Computed values

At the a fit to the RPA's screening (on r²SCAN's bands) level, triclinic MgMo3S4 in P-1, no. 2 shows an inverse range of the screening of 1.37 Å⁻¹.

According to DFT-r2SCAN, a (20-21) slab of hexagonal MoNiP in P-62m, no. 189 (non-spin-polarized) has a surface energy of 2.12 J/m².

At the DFT-r2SCAN level, Y2Si3O3N4 melilite shows a density of 4.30 g/cm³, an energy above competing phases of 27 meV/atom and a cohesive energy of 6.48 eV/atom.

At the DFT-r2SCAN level, monoclinic PdZr7Ge8O32 in C2, no. 5 shows a density of 6.06 g/cm³, an energy above competing phases of 49 meV/atom and a cohesive energy of 6.00 eV/atom.

At the r²SCAN+U level, orthorhombic KCr(PO4)F in Pna21, no. 33 (remark: the magnetic order is undecided) shows a largest atomic moment of 2.43 μB, a magnetisation of 0.33 T and a lead of parallel spins over the best other order of 0.0 meV per magnetic atom.

At the r²SCAN+rVV10, against HSE06's band edges level, a hydrogen interstitial defect in cinnabar (mercury sulfide) shows a defect's donor level, below the conduction-band bottom of 0.23 eV, a defect's acceptor level, above the valence-band top of 1.98 eV and a defect's deepest level, from the nearer band edge of 0.23 eV.

According to DFT-HSE06, Na3GdI2Br4 in P21/c has a calculated band gap of 4.17 eV.

According to HSE06 with spin-orbit coupling, rhombohedral Sb2Te3 (antimony telluride) in R-3m, no. 166 has an excess of the least direct gap over the band gap by HSE06 with spin-orbit coupling of 0.03 eV and a narrowing of HSE06's band gap by spin-orbit coupling of 0.04 eV.

At the DFT-r2SCAN level, triclinic In5SnSb3Te in P1, no. 1 shows a bulk modulus of 40 GPa.

At the DFT-r2SCAN level, a (112) slab of tetragonal BaZnGa3 in I4mm, no. 107 shows a surface energy of 0.72 J/m².

According to DFT-HSE06, orthorhombic Gd2(CN2)NI in Cmmm, no. 65 has a calculated least direct gap of 2.63 eV and a calculated band gap with spin-orbit coupling of 2.62 eV.

According to the study of a defect (r²SCAN, against HSE06's band edges), a substitutional gold impurity at the zinc site in zinc blende ZnO has a defect's formation energy in mid-gap, under the growth that favours it of 2.84 eV.

At the rev-vdW-DF2 level, trigonal Bi2SbTe3 in P-3m1, no. 164 shows a formation energy of -0.18 eV per atom.

According to DFT-r2SCAN, the (117) surface of Fe4Ni in Fmmm has a work function of 4.65 eV.

According to the study of doping limits (r²SCAN, against HSE06's band edges), tetragonal MgGa2GeN4 in I-42m, no. 121 has a n-type doping limit below the conduction-band bottom of 0.78 eV and a p-type doping limit above the valence-band top of 1.72 eV.

According to r²SCAN+rVV10, orthorhombic Li4VS4 in Pnma, no. 62 has a density of 2.08 g/cm³, an energy above competing phases of 53 meV/atom, a cohesive energy of 3.95 eV/atom and a states at Fermi level of 0.15 per eV per atom.